Calculated properties

Q: What does MACE-MPA-0 (machine-learned potential) give for SnGe3 (P63mc) (-0.5% (0001) biaxial strain)?
A: The strain energy per atom is 0.494 meV per atom and the average in-plane stress (σxx + σyy)/2 (tensile > 0) is -0.609 GPa.